First-principles data

compound & theory & interface energy [J/m²] \\
\hline
In$_{2}$AsP(001) covered by WSi$_{2}$ & DFT (r2SCAN) & 1.81 \\
4H-SiC(0001) covered by AuCu$_{3}$ & DFT (r2SCAN) & 1.64 \\
SiGe(110) covered by NbCrN & DFT (r2SCAN) & 0.23 \\
α-Ga$_{2}$O$_{3}$(0001) covered by YC$_{2}$ & DFT (r2SCAN) & -3.50 \\
β-Ga$_{2}$O$_{3}$(-201) covered by CoGa$_{3}$ & DFT (r2SCAN) & 0.90 \\
6H-SiC(0001) covered by HfC & DFT (r2SCAN) & 1.67 \\
O-terminated diamond(111) covered by Ti$_{3}$Pt & DFT (r2SCAN) & -6.12 \\
InAs(100) covered by Rh$_{2}$Si & DFT (r2SCAN) & 1.11 \\